Calculated properties

* vanadium nitride (VN) (P6̄m2): r2SCAN ΔH_f -1.35 eV atom⁻¹ [experiment: VN (Fm-3m): formation enthalpy = -217.2 kJ/mol (298 K)]
* MoZn₆ (Fm3̄m): RPBE//rev-vdW-DF2 (remark: not checked against measurements) ΔH_f -0.04 eV atom⁻¹
* Zr₂Zn (I4/mmm): RPBE//rev-vdW-DF2 (remark: not checked against measurements; has imaginary modes) ΔH_f -0.17 eV atom⁻¹
* Ta₃I₇ (Cmce): r2SCAN+rVV10//rev-vdW-DF2 (remark: not checked against measurements) ΔH_f (from solid Ta and I₂ gas) -0.83 eV atom⁻¹